[LAK on r2SCAN geometries] low-density amorphous InGaZnO4 (5.24 g/cm³), O atom (bonded to 1 In, 1 Ga and 1 Zn; 1.92 Å from the defect) at interstitial H (charge +1; as a hydroxyl; nearest metals Ga at 2.3 Å, Zn at 2.6 Å, Zn at 2.8 Å, Ga at 3.3 Å and In at 3.5 Å) (remark: such values missed their lab check; a learned potential made the glass): ¹⁷O quadrupole coupling constant (C_Q) = 2.62 MHz